Relaxed structures from a DFT study of the gas-phase oxidative addition NbHCp2 + CH3OH → NbH2(CH3O)Cp2

They can include metastable forms and fragments. Learned potentials proposed many of the starting structures.

A free molecule (10 C, 11 H and 1 Nb atoms, triplet), relaxed in ωB97X-D3(BJ):
22
pbc="F F F"
Nb 0.167 0.196 -0.253
C 0.71 0.079 2.044
H 0.775 -0.884 2.55
C -0.461 0.883 1.92
H -1.449 0.642 2.313
C -0.11 2.068 1.213
H -0.779 2.891 0.963
C 1.274 1.988 0.896
H 1.847 2.739 0.357
C 1.786 0.766 1.415
H 2.817 0.423 1.346
C -1.561 -0.496 -1.756
H -2.287 0.213 -2.151
C -1.684 -1.243 -0.551
H -2.527 -1.21 0.139
C -0.522 -2.059 -0.416
H -0.321 -2.758 0.395
C 0.319 -1.817 -1.538
H 1.279 -2.292 -1.738
C -0.321 -0.847 -2.357
H 0.067 -0.448 -3.292
H 0.982 1.166 -1.497

A free molecule (10 C, 11 H and 1 Nb atoms, singlet), relaxed in ωB97X-D3(BJ):
22
pbc="F F F"
Nb 0.163 -0.181 -0.264
C 1.933 -0.597 1.286
H 2.137 -1.599 1.662
C 2.519 0.001 0.137
H 3.246 -0.468 -0.522
C 2.004 1.319 0.001
H 2.273 2.036 -0.775
C 1.081 1.535 1.063
H 0.522 2.452 1.249
C 1.037 0.35 1.858
H 0.439 0.205 2.757
C -1.574 -1.059 -1.662
H -1.349 -1.658 -2.543
C -1.785 -1.561 -0.349
H -1.755 -2.608 -0.05
C -2.048 -0.45 0.502
H -2.264 -0.497 1.569
C -2.007 0.735 -0.293
H -2.188 1.75 0.06
C -1.72 0.355 -1.635
H -1.631 1.025 -2.49
H 0.967 -1.084 -1.561
